With PBEsol+DMFT at 600 K with a fixed double counting, we obtain for Pd4S (P-421c) a magnetic-ion contribution to the states at the poorer edge of the DMFT gap (0 if there is no gap or a wide band sets it) of 0.00 %.

Calculations on K2NiF4-type VSr2O4 with DFT-r2SCAN (remark: the magnetic order is undecided) yield a total magnetic moment per atom of 0.14 μ_B/atom.

With r2SCAN+rVV10, we obtain for the (21-30) hexagonal Sc2GeN surface (P63/mmc) a WF of 2.97 eV.

With DFT-r2SCAN, we obtain for rhombohedral In2Cd3Se6 (R3) a heat of formation of -0.73 eV atom⁻¹.

Calculations on orthorhombic SiTe (Cmc21) (scheme: MBD-FI, parts: layers) with HSE06+TS (on r2SCAN+rVV10's structures) yield an E_exf (HSE06+TS) of 18.2 meV Å⁻².

With DFT-r2SCAN, we obtain for trigonal Al2CaGe2O8 (P-3) a heat of formation of -2.66 eV atom⁻¹.

Calculations on Ca2CuZn2P3 (P63/mmc) with r2SCAN+rVV10 yield a heat of formation of -0.91 eV atom⁻¹.

Calculations on hexagonal GaMn12Sc2Ge11 (P-6m2) with DFT-r2SCAN yield a largest atom-resolved magnetic moment of 2.53 μ_B, a μ_0M_s of 0.02 T, a Fermi-level spin polarization magnitude of 18 % and an energetic preference for ferromagnetism over the lowest-lying alternative ordering of -13 meV per magnetic atom.

With DFT-r2SCAN, we obtain for tetragonal RhNi (P4/mmm) an elastic shear modulus of 107 GPa and a Young's modulus of 277 GPa.

Calculations on triclinic ThSe2Br2 (P-1) with r2SCAN+rVV10 yield a bulk modulus B0 of 18 GPa.

With DFT-r2SCAN, we obtain for rhombohedral Al4C3 (R-3m) an elastic shear modulus of 124 GPa and a Young's modulus of 300 GPa.

With r2SCAN+rVV10, we obtain for orthorhombic MgSrBaAs2 (Cmc21) a total magnetic moment per atom of 0.00 μ_B/atom.

Calculations on YSc(PO4)2 (I-4m2) with DFT-r2SCAN yield a heat of formation of -3.21 eV atom⁻¹.

Calculations on orthorhombic Os3Mn5 (Amm2) (without spin polarization) with DFT-r2SCAN yield a crystal density of 14.78 g/cm^3, a cohesive energy per atom of 4.77 eV atom⁻¹ and a DOS at EF of 0.999 per eV per atom.

Calculations on the (111) monoclinic W2SrO6 surface (C2/m) with DFT-r2SCAN yield a surface formation energy of 0.75 J/m².

With DFT-r2SCAN, we obtain for the (11-21) surface of SmRhSn (P-62m) a surface formation energy of 1.14 J/m².